With r2SCAN meta-GGA, we obtain for the Ag-Cl pair (Ag on Cu's site and Cl on Cu's site) in Cu (space group Fm-3m) (108-site supercell, 4.34 Å apart, on lattice sites 4.37 Å apart, sharing 2 host neighbours) (remark: this method missed its lab check on indium's pairs in Cu and Ag) a binding energy of the complex (positive if association is favoured) of 0.002 eV.